{"formula": "Cd2O(SO4)", "sg": "C2/c", "xc": "r²SCAN", "calculated band gap Eg [eV]": 1.67}
{"formula": "Ti24Ta2O53", "sg": "C2", "case": "neutral O vacancy, O-rich", "xc": "r2SCAN+U", "formation enthalpy [eV]": 0.66}
{"formula": "Cu₁₅Al₁₆RhTe₁₆S₁₆", "sg": "P1, triclinic", "xc": "B3LYP", "volume [Å³/atom]": 24.0}
{"formula": "TaAu₁₂", "sg": "Im3̄, cubic", "xc": "r²SCAN", "volume [Å³/atom]": 18.1}
{"formula": "GaSiAsS", "sg": "R3m, rhombohedral", "xc": "HSE06+D3", "calculated band gap Eg [eV]": 1.43}
{"formula": "MgBeS₂", "sg": "Pna2₁, orthorhombic", "xc": "r²SCAN", "K0 [GPa]": 76}
{"formula": "Er6MnAl5O18", "sg": "P21", "xc": "r2SCAN0", "volume [Å³/atom]": 10.0}
{"formula": "ScCoC", "sg": "P4₂/mmc, tetragonal", "xc": "r²SCAN", "volume [Å³/atom]": 13.0}
{"formula": "Hf₄Zr₂TlPbB₁₀", "sg": "P3m1, trigonal", "xc": "r²SCAN", "K0 [GPa]": 157}
{"formula": "TiVGaGeC", "sg": "Pnma, orthorhombic", "xc": "r²SCAN", "K0 [GPa]": 152}
{"formula": "BaTiO₃ (barium titanium oxide)", "sg": "P6₃/mmc, hexagonal", "case": "(101̄1) facet", "xc": "r²SCAN", "surface energy [J/m²]": 0.98}
{"formula": "PbGe₇O₁₆ (101̄) surface", "sg": "P2, monoclinic", "xc": "r²SCAN", "surface energy [J/m²]": 0.78}
{"formula": "GeSi₄H₂ (0001) surface", "sg": "P3̄m1, trigonal", "xc": "r2SCAN+D4", "surface energy [J/m²]": 0.08}
{"formula": "Li₂GdSiN₃", "sg": "C2/m, monoclinic", "xc": "HSE06", "calculated band gap Eg [eV]": 3.13}
{"formula": "KNaTiO₂(O₂)", "sg": "Cc, monoclinic", "xc": "HSE06", "calculated band gap Eg [eV]": 4.78}
{"formula": "C49 HfSi2", "sg": "Cmcm", "xc": "r²SCAN", "shear elastic modulus [GPa]": 102, "Young's modulus E [GPa]": 245}